* β-silicon carbide, Ge$_\text{C}$, charge state +2, 2 unpaired electrons, free-carrier scattering neglected, defect concentration 1 × 10²⁰ cm⁻³: PBEsol (partly with r2SCAN force constants) + T-matrix and Boltzmann transport (remark: the same calculation in r2SCAN missed its lab check on dopants that give free carriers; the defect's scattering is probably a little low; leaves out scattering by the defect's spin or reorientation; may not be converged in the phonon mesh; rough, as its electronic state depends on the k-points) 200 K lattice thermal conductivity 241 W/m-K, 400 K lattice thermal conductivity 137 W/m-K, 600 K lattice thermal conductivity 99.6 W/m-K
* cubic diamond (carbon), Cl$_\text{i}$, defect charge +1, concentration 1e20 cm⁻³, carrier-phonon scattering not included: PBEsol (partly with r2SCAN force constants) + T-matrix and Boltzmann transport (remark: the same calculation in r2SCAN missed its lab check on dopants that give free carriers; from a small supercell, whose images affect the defect strongly) 200 K lattice thermal conductivity 841 W/m-K, 400 K lattice thermal conductivity 404 W/m-K, 600 K lattice thermal conductivity 351 W/m-K